Simulation summary

| Formula | Space group | Case | Functional | Remark | Density of electronic states g(E) within roughly 0.4 eV on either side of the Fermi level [states/eV per atom] | Spin polarisation near the Fermi level [%] |
|---|---|---|---|---|---|---|
| cubic PdCo3Fe4 | Im-3m | neutral cobalt-site vacancy, periodic cell with 32 atoms | LDA | doubtful | 0.961 | -65.72 |